Simulation summary

According to MACE-MPA-0 (machine-learned potential), LuBiO4 [P21/c] has a lowest zone-center optical phonon frequency (negative if imaginary) of 45.93 cm-1.
At the LDA (VWN) level, RhRu₇ [Fm-3m] shows a density of states N(E) averaged over approximately EF ± 0.2 eV of 0.992 states/eV per atom.
At the MACE-MPA-0 (machine-learned potential) level, AgAuIn₃ [P2/m] (remark: without LO-TO splitting) shows a highest phonon wavenumber at q = 0 (without LO–TO splitting) of 133 cm-1.
According to MGGAC, PbTaNO₂ [Imma] (lattice fixed to that of BaTaNO₂) has a calculated min. direct gap of 1.397 eV.
According to MACE-MPA-0 (machine-learned potential), Ca₂ScPd₄Ge₃ [P-4m2] has a second-order elastic constant C44 of 24.28 GPa, a VRH Poisson's ratio of 0.367, an isotropic aggregate VP of 4.087 km/s, a transverse sound velocity vt of the polycrystalline aggregate of 1.874 km/s and an elastic Debye temperature θD of 232.7 K.
At the rSCAN level, Mo₄NiGaC₂ [P-6m2] shows a density of states N(E) averaged over approximately EF ± 0.2 eV of 0.775 states/eV per atom.
At the PET-OMAD-S (machine-learned potential) level, Pd₅SnP [P4/mmm] shows a V/N of 15.3 Å^3/atom.
According to RPA@PBEsol, MnPdS2 [R-3m] (remark: doubtful: it includes the strain energy of another functional's geometry) has a heat of formation of -0.50 eV/atom.
According to PBEsol, NbPt [R-3m] has a heat of formation of -0.37 eV/atom.
At the HISS level, CuCo₃Al₂ [P4/mmm] shows a calculated electronic band gap of 0.00 eV.
At the TPSS level, Zr4NO [I41md] (-1% uniaxial strain along [001]) (remark: doubtful: the average over energy may be far from the value at the Fermi level itself, and can even change the other way) shows a density of states N(E) averaged over approximately EF ± 0.4 eV of 0.497 states/eV per atom.
At the HSE06 level, Nb₃MoRu₂ [P4/mmm] (-1% (001) biaxial strain) shows a density of states N(E) averaged over approximately EF ± 0.2 eV of 0.399 states/eV per atom.